crystal  space group  case  functional  result
NaSi6  Cmcm, no. 63  -  GFN1-xTB (tight binding)  D(E) averaged from about 0.4 eV below to about 0.4 eV above E_F 0.356 states/eV per atom
ordered In0.5Ga0.25Al0.25N  Amm2, no. 38  neutral nitrogen monovacancy (next to 2 Ga and 2 In), 32-atom cell, from the pure elements  PBEsol  E_form 2.14 eV